Formula & Space group & System & measured & Theory & Remark & Result \\
\hline
YSc₂GaN₄ & R3̄m & R3̄m chemical order, 20% hetero-pairs & - & DFT (PBEsol) & doubtful: it includes the strain energy of another functional's geometry & ΔE relative to the R3m ordered structure (20% unlike pairs) 0.404 meV per atom \\
BaScNiF₇ & C2/c & - & - & PBE+U & - & volume 14 Å³/atom \\
m-lithium zirconate & - & ε_biax = +1% in the (001) plane, all other strains zero & - & rigid-ion Morse (force field) & - & energy relative to the unstrained structure 1.731 meV per atom; average in-plane normal stress (+ tensile, − compressive) 2.678 GPa \\
kyanite (Al₂SiO₅) & - & - & formation enthalpy = -2596 kJ/mol (kyanite, 298 K, calorimetry) & r2SCAN meta-GGA & - & formation enthalpy -3.3 eV/atom \\
WSSe & - & sheet, +3% biaxial strain in its plane & - & GFN1-xTB (tight binding) & without LO-TO splitting & maximum zone-center phonon frequency (no LO-TO splitting) 406 1/cm \\
PbSc₂Te₄ & R3̄m & - & - & HSE06 hybrid DFT & - & calculated band gap E_g 1.1 eV \\
TaTeSe & - & 2D sheet & - & r2SCAN meta-GGA & - & lattice parameter a 3.584 Å; lattice parameter b 6.194 Å; mean distance to the closest neighbouring atom 2.665 Å; vertical distance between the top and bottom atoms 3.811 Å; shortest center-to-vertex distance in the Ta coordination polyhedron 2.592 Å; maximum first-shell Ta–neighbour separation r_max 2.814 Å \\
SrCaNb2O6 & I-42m & - & - & SevenNet-0 (machine-learned potential) & - & lowest optical phonon frequency at Γ (imaginary shown as negative) -80.98 1/cm \\